Calculated properties

Crystal & Case & Theory & Remark & Result \\
\hline
W(110)/a-Al₂O₃/W(110) MIM structure with 6.2 added oxygen atoms per nm² & O atom (bonded to 3 Al at 1.73 to 1.82 Å; 2.8 Å from the defect's centre; 3.3 Å into the amorphous Al2O3 from the electrode's outer plane) at N on O's site (1.2 Å outside the electrode's outer plane) in a stack & LAK ΔSCF on r²SCAN geometries & atoms' shifts narrowly missed their lab check; one small model of the interface; the stack has a lower, rebuilt form; the shift's zero is unsure by a few tenths of an eV & O 1s BE shift (reference: mean peak position in defect-free amorphous Al₂O₃, 3–5.5 Å from the metal) -0.19 eV \\
unstrained Si₀.₇₅Ge₀.₂₅(001) with an overlayer of SiO₂ & O atom (bonded to 2 Si at 1.62 to 1.68 Å with an angle of 116°; 3.0 Å from the defect's centre; 0.4 Å into the amorphous SiO2 from the interface) at a Ge dangling bond (backed by two Si and one Ge) (charge 0; spin moment 1 μB; 1.4 Å into the Si0.75Ge0.25 from the interface) in a stack & HSE06 ΔSCF & atoms' shifts narrowly missed their lab check; one small model of the interface; the alloy is an ordered stand-in; the mean of any spin-split line & O 1s BE shift (reference: mean peak position inside the amorphous SiO₂, defect absent) -1.40 eV \\
amorphous La₂O₃ on an amorphous HfO₂ substrate & O atom (bonded to 3 La at 2.26 to 2.56 Å; 2.4 Å from the defect's centre; 5.3 Å into the amorphous La2O3 from the interface) at an O vacancy (charge +1; spin moment 1 μB; 3.5 Å into the amorphous La2O3 from the interface) in a stack & PBEsol ΔSCF on HSE06 geometries & atoms' shifts narrowly missed their lab check; one small model of the interface; the mean of any spin-split line & ΔE_B(O 1s) relative to the same atom in the defect-free system 0.06 eV \\
Si(001)–SiO₂ interface model 4 & O atom (bonded to 2 Si at 1.63 to 1.64 Å with an angle of 130°; 2.0 Å from the defect's centre; 2.4 Å into the amorphous SiO2 from the interface) at a Si dangling bond (backed by three O) with added F (charge 0; 4.0 Å into the amorphous SiO2 from the interface) in a stack & PBEsol ΔSCF on HSE06 geometries & atoms' shifts narrowly missed their lab check; one small model of the interface & O 1s BE shift (reference: mean peak position inside the amorphous SiO₂, defect absent) -0.15 eV; O 1s core-level shift in the initial-state approximation, relative to the average for atoms inside the amorphous SiO₂ in the absence of the defect 0.05 eV; total minus initial-state O 1s BE shift, both measured from the mean line inside the amorphous SiO₂ with the defect absent -0.20 eV \\
In-Zn-O in the amorphous phase (In:Zn at. ratio 5:1) & O atom (of a hydroxyl; neighbours Zn at 1.97 Å (which has 3 O), In at 2.13 Å (6 O), In at 2.36 Å (6 O); H at 1.048 Å; 1.05 Å from the defect) at interstitial H (charge -1; as a hydroxyl; nearest metals Zn at 2.4 Å, In at 2.6 Å, In at 2.6 Å, In at 2.7 Å and In at 2.9 Å) & LAK ΔSCF on r²SCAN geometries & a learned potential made the glass; metals trap two of the electrons, and in HSE06 such forms are almost never as stable as charge +1; includes a lasting rearrangement of the glass; without the cell's charged background, about 0.2 eV higher per unit of positive charge & oxygen 1s core-level binding energy minus its mean value in the film without defects 0.47 eV \\
α-cristobalite SiO2(101) with 4.9 single silanols per nm² & O atom (in C2H6GaO3; bonded to O and Ga; accepting an H bond from O) of the adsorbed product of the step O-GaMe2* + O3 → O-GaMe(OOOMe)* (earlier: GaMe3 binds at O-H and loses Me as CH4), coverage 0.61 per nm² & HSE06 ΔSCF on r²SCAN+rVV10 geometries & not checked against measurements; the product may have lower forms & O 1s binding energy shift relative to O bonded to O in gas-phase O₃ -3.88 eV \\
amorphous Al₂O₃ on an amorphous InGaZnO₄ substrate & O atom (bonded to 3 Al at 1.77 to 1.98 Å; 2.1 Å from the defect's centre; 4.7 Å into the amorphous Al2O3 from the interface) at an O vacancy (charge +2; 4.3 Å into the amorphous Al2O3 from the interface) in a stack & HSE06 ΔSCF & atoms' shifts narrowly missed their lab check; one small model of the interface; includes a wider rearrangement of the stack & O 1s BE shift (reference: mean peak position inside the amorphous Al₂O₃, defect absent) 0.41 eV \\
fluorinated rutile SnO2(110), with 4.7 terminal F and 4.7 bridging F per nm² & O atom (in Cl2MoO2; bonded to Mo) of reacted MoO2Cl2 (turned into Cl2FMoO2 (with F from the slab, on F and Sn)), coverage 0.78 per nm² & PBEsol ΔSCF on r²SCAN+rVV10 geometries & not checked against measurements; other products may be lower & O 1s core-level shift (CLS) from the line of O bound to Mo in gas-phase MoO₂Cl₂ -0.58 eV \\